Q: What does TASK give for oxygen vacancy with incorporated fluorine near the interface between amorphous La2O3 and the amorphous SiO2 beneath it (within non-crystalline SiO2, 0.3 Å from interface no. 1) (remark: one site in one model; includes a wider rearrangement of the stack; its depth differs with its charge; the same calculation in HSE06 missed its lab check)?
A: The trap energy E_T − E_V for the +1/-1 transition, with respect to the a-La2O3 valence band is 3.36 eV.